Calculated properties

r2SCAN+U predicts that V2OF5 (P1) has a 3d orbital population per V atom (occupied states) of 2.9, a V 3d-band center vs. VBM (occupied states) of -3.22 eV, a 2p orbital population per O atom (occupied states) of 4.6, an O 2p-band center vs. VBM (occupied states) of -3.93 eV, a 2p orbital population per F atom (occupied states) of 5.6 and a F 2p-band center vs. VBM (occupied states) of -5.06 eV. HSE06 predicts that tetragonal CsGdSe4 (P4/nbm) has a calculated direct band gap of 2.02 eV. r²SCAN predicts that hexagonal CsPtO3 (P63/mmc) has a ΔEf of -0.96 eV/atom. r²SCAN predicts that tetragonal ZrGeTe (P4/nmm) has a Ge NQCC (absolute value) of 78.8 MHz, a highest ν_NQR(Ge) of 13.1 MHz, an EFG Vzz (Te) of -4.75 ×10²¹ V/m² and an asymmetry parameter of the electric field gradient at Te of 0.00. r²SCAN gives tetragonal MoZn5Al8 (I-4m2) a L* value of 85, a CIELAB a* of -2, a b* value of -1 and a C* of 2. r²SCAN gives tetragonal FeRu5Ga4 (P4/mmm) a dNN(Fe–Ru) of 2.57 Å and a dNN(Ru–Ga) of 2.58 Å. r²SCAN gives tetragonal Sc3CoPd2 (P4/mmm) a dNN(Sc–Co) of 2.75 Å and a dNN(Sc–Pd) of 2.82 Å. r²SCAN gives monoclinic Dy5(BO3)2F9 (C2/c) a hole mass parallel to the c-axis of 2.4 m0 and a b-axis hole effective mass of 22 m0. r²SCAN gives monoclinic C14H9Cu2N5S2 (P21) a bandgap (r2SCAN, SOC not included) of 1.30 eV. r²SCAN gives triclinic Zr3Mn2Ni4 (P-1) a ρλ along the worst axis of 19.6 ×10⁻¹⁶ Ω m² and a current spin polarisation P of 48 %. r2SCAN+rVV10 predicts that rhombohedral Ba2NiIr (R3m) has an unscreened Drude plasma frequency ħω_p of 2.20 eV, a minimum unscreened plasma energy over polarizations of 1.50 eV, a lowest plasmon energy of 7.47 eV, a solar absorptivity of the opaque material of 54 %, a VLT (10 nm film) of 36 % and a hyperbolic window width of 0.00 eV. r²SCAN gives orthorhombic NbPdAs2 (Pnma) an absorptive part ε2 of the interband dielectric function averaged from 800 to 2500 nm of 36.